DFT results

Within SevenNet-0 (machine-learned potential), lithium niobate-type MgTiO3 is found to have a formation enthalpy of -3.0 eV per atom. Measurements on MgTiO3 (R-3) find a formation enthalpy of -1571.1 kJ/mol (298 K).
Within HSE06+D3(BJ), ZrTe3 (space group P21/m, monoclinic) (remark: doubtful: it includes the strain energy of another functional's geometry) is found to have a formation enthalpy of -0.9 eV per atom.
Ti2NiAl (space group I4/mmm, tetragonal) was studied in optPBE-vdW (remark: doubtful: it includes the strain energy of another functional's geometry), where its formation enthalpy equals -0.4 eV per atom.
Within r2SCAN, Ti6RuCu5 (space group Cmm2) is found to have a formation enthalpy of -0.2 eV per atom.
Within PBEsol+D3(BJ), Cd2Sn2PSb3 (space group C2, monoclinic) (remark: doubtful: it includes the strain energy of another functional's geometry) is found to have a formation enthalpy of 0.1 eV per atom.
Within BLYP, Pd2Cu7AlSn2 (space group Imm2) (remark: doubtful: it includes the strain energy of another functional's geometry) is found to have a formation enthalpy of 0.0 eV per atom.
Ca2Cu2PAs (space group P-6m2, hexagonal) was studied in r2SCAN, where its formation enthalpy equals -1.0 eV per atom.
Cs2PbO2 (space group P-1, triclinic) was studied in r2SCAN+rVV10, where its formation enthalpy equals -1.4 eV per atom.